r²SCAN run on hexagonal Mg-La-Cu compound MgLaCu2 [P63/mmc], (10-10) face, 11.9 Å film finished: surface energy = 1.32 J m-2
r²SCAN-L run on tetragonal hafnium titanium niobium nitride (HfTi5Nb2N8) [I4/mmm], point defect Mo_Ti (site 1 of 2), 1 in 10 finished: DOS near E_F (about ±0.4 eV) = 0.446 states/eV per atom
r²SCAN run on Ru2IrCo [P-6m2], Ni substituting for Ir, 25% Ni finished: DOS near E_F (about ±0.4 eV) = 1.034 states/eV per atom, spin polarization near E_F = 2.24 %, highest spin moment of any atom = 1.777 Bohr magnetons
HSE06 run on Pt2CuIn4 [R-3m], Ag substituting for Pt, 1 in 8 finished: DOS near E_F (about ±0.4 eV) = 0.377 states/eV per atom
PBEsol run on Ba3Ta2O7 [I4/mmm], Nb substituting for Ta, 1 in 4 finished: substitution energy E_sub = 0.05 eV
SevenNet-l3i5 (machine-learned potential) run on rhombohedral InAl4P4Sb [R3m], neutral point defect V_P (site 1 of 4), 40-atom cell, from the pure elements finished: formation energy = 1.88 eV
r²SCAN run on cubic francium scandium indium chloride (Fr2ScInCl6) [Fm-3m], neutral point defect Fr_i, 30-atom cell finished: total spin moment per cell = 0.998 Bohr magnetons, highest spin moment of any atom = 0.431 Bohr magnetons
HSE06 run on B-Ta2O5 [C2/c], (001) surface, 10.7 Å film finished: theoretical bandgap energy = 4.00 eV [lab value: Ta2O5 (phase not stated): band gap 4.0 eV (n-type)]
r²SCAN+rVV10 run on AsSe2 [C2/m], sheet, 3 layers finished: valence band maximum below the vacuum level = 5.18 eV
WC run on orthorhombic magnesium manganese gallium nitride (Mg2MnGaN4) [Pmn21], (110) face, 8.5 Å film finished: net magnetization = 0.25 μ_B/atom
LDA run on monoclinic B5As3Sb2 [C2], (100) face, 11.7 Å film finished: valence band maximum below the vacuum level = 5.41 eV
r²SCAN run on monoclinic scandium zirconium nitride (Sc5ZrN6) [C2/m], (010) face, 14.3 Å film finished: DOS near E_F (about ±0.2 eV) = 0.162 states/eV per atom
HISS run on trigonal Sr-Ca-Cu compound SrCa3Cu4 [P3m1], (11-20) face, 6.2 Å film finished: theoretical bandgap energy = 0.00 eV
r²SCAN run on monoclinic barium magnesium tin arsenide (BaMgSnAs2) [Cc], point defect K_Ba, 1 in 6 finished: DOS near E_F (about ±0.4 eV) = 0.121 states/eV per atom
PBEsol run on AgInTeSe [Pc] finished: atomic volume = 30.1 Å3/atom
PBEsol+DMFT run on monoclinic platinum vanadium telluride (PtV2Te6) [C2/m], 2D sheet, 1 layer finished: theoretical bandgap energy = 0.00 eV
r²SCAN run on tetragonal V-Cr-Co compound V4CrCo [P4/mmm], neutral point defect O_i, 24-atom cell, from the pure elements finished: formation energy = -2.60 eV
optB88-vdW run on monoclinic titanium selenide (Ti3Se4) [C2/m], (110) face, 13.3 Å film (remark: doubtful: it includes the strain energy of another functional's geometry) finished: surface energy = 0.91 J m-2
r²SCAN run on monoclinic manganese chromium cobalt germanide (MnCrCo2Ge2) [C2/m] finished: density ρ = 8.090 g/cc, mean nearest-neighbour (NN) spacing = 2.451 Å, mean Mn–neighbor distance (14 nearest neighbors) = 2.690 Å, mean Cr–neighbor distance (14 nearest neighbors) = 2.691 Å
LDA run on trigonal CV2 [P-3m1], point defect Se_C, 1 in 9 finished: DOS near E_F (about ±0.4 eV) = 0.715 states/eV per atom
HSE06 run on trigonal CaMg2P2O8 [P-3] finished: theoretical bandgap energy = 6.80 eV
r²SCAN+rVV10 run on tetragonal strontium aluminum bismuth oxide (Sr2AlBiO6) [I4/m] finished: CBM effective mass = 0.38 m_e
TM run on tetragonal Mg-Zn-Al compound MgZn2Al2 [I4/mmm], (100) face, 5.8 Å film (remark: doubtful) finished: DOS near E_F (about ±0.2 eV) = 0.495 states/eV per atom
PBEsol run on trigonal KGeO6I [P312], (11-20) face, 5.0 Å film finished: electron affinity = 4.97 eV
rev-vdW-DF2 run on monoclinic hafnium zirconium chloride (HfZrCl8) [P2] finished: excess enthalpy over a mechanical mixture of P2/c ZrCl4 and P2/c HfCl4 = -0.113 meV/atom
r²SCAN+SOC run on trigonal Ca-Ru-Zn compound Ca2RuZn6 [P-3m1], (0001) face, 17.4 Å film finished: surface energy = 0.86 J m-2
HSE06 run on rhombohedral V-Nb compound V6Nb [R-3] finished: theoretical bandgap energy = 0.00 eV
r²SCAN run on PtNiCu2Al6 [P3m1], Si substituting for Al (site 6 of 6), 1 in 24 finished: DOS near E_F (about ±0.4 eV) = 0.191 states/eV per atom
PBEsol run on rhombohedral rubidium scandium thallium chloride (RbScTl2Cl6) [R3], point defect Zn_Tl (site 1 of 2), 12.5% Zn finished: ⟨d⟩ from the doped site to its 6 NNs = 2.651 Å, volumetric strain based on volume per atom = -3.208 %
r²SCAN run on hexagonal Nb-Mn-Al compound Nb2Mn3Al [P63/mmc], (10-10) face, 4.2 Å film (remark: doubtful) finished: work function φ = 4.01 eV
HISS run on trigonal hafnium nickel arsenide (HfNi2As2) [P-3m1], (11-20) face, 7.9 Å film finished: theoretical bandgap energy = 0.00 eV
PBEsol run on hexagonal magnesium ruthenium palladium germanide (Mg3RuPd2Ge3) [P-62m] finished: formation enthalpy = -0.49 eV atom⁻¹